MACE-MPA-0 (machine-learned potential) gives LaGd5IrSe2 (Amm2, No. 38) a bulk modulus B_0 of 61 GPa.
PBEsol gives Hf2SiGeO8 (Cmmm) a bulk modulus B_0 of 243 GPa.
PET-OMat-S (machine-learned potential) predicts that Cr2InC (P63/mmc) has a bulk modulus B_0 of 112 GPa.
PET-OMat-S (machine-learned potential) predicts that HoFe3Zn2 (P6/mmm) has a bulk modulus B_0 of 92 GPa.
r2SCAN predicts that Ba2MgZnN (P4/mmm, No. 123) has a bulk modulus B_0 of 38 GPa.
MACE-MPA-0 (machine-learned potential) gives MnFe2Si (Fm-3m) a bulk modulus B_0 of 190 GPa.
PBEsol predicts that Hf3PO (Cmcm, No. 63) (cell parameters taken from Hf3PN) has a bulk modulus B_0 of 185 GPa.
r2SCAN+D3(BJ) gives CdBiI (P21/m) a bulk modulus B_0 of 18 GPa.
HSE06 predicts that RuZn4Cd2 (I4/mmm, No. 139) has a bulk modulus B_0 of 96 GPa.
r2SCAN predicts that LaBiCu2O4 (P-3m1, No. 164) (cell parameters taken from LaYCu2O4) has a bulk modulus B_0 of 137 GPa.
r2SCAN+rVV10 predicts that RbInBiH (P3m1, No. 156) (cell parameters taken from CsInBiH) has a bulk modulus B_0 of 16 GPa.
PET-OMAD-S (machine-learned potential) predicts that AgAlPbS4 (C2, No. 5) has a bulk modulus B_0 of 26 GPa.
MACE-MPA-0 (machine-learned potential) gives ZnOsPd6 (P4/mmm, No. 123) a bulk modulus B_0 of 175 GPa.
HSEsol predicts that Sr2AuAl (Amm2) has a bulk modulus B_0 of 34 GPa.
PBEsol predicts that MgZr2Mo (P4/mmm, No. 123) has a bulk modulus B_0 of 93 GPa.
r2SCAN predicts that D022 TaPd3 (I4/mmm) has a bulk modulus B_0 of 231 GPa.
PET-OMAD-S (machine-learned potential) gives BeCdPb2As4 (I-4, No. 82) a bulk modulus B_0 of 51 GPa.
r2SCAN gives full-Heusler TiFe2Ge (Fm-3m) a bulk modulus B_0 of 233 GPa.
MACE-MPA-0 (machine-learned potential) gives Au4CoGa (Cmmm, No. 65) a bulk modulus B_0 of 131 GPa.
PBEsol gives Ni5SnAs2 (Immm, No. 71) a bulk modulus B_0 of 169 GPa.
PET-MAD-S 1.6 (machine-learned potential) gives Cu2Ge2PBi3 (C2, No. 5) a bulk modulus B_0 of 55 GPa.
PBEsol gives Na3InCl6 (R-3, No. 148) a bulk modulus B_0 of 23 GPa.
PBEsol gives TiPtSi (P-62m, No. 189) a bulk modulus B_0 of 205 GPa.
rVV10 predicts that C5H10N10S2 (P-1) has a bulk modulus B_0 of 10 GPa.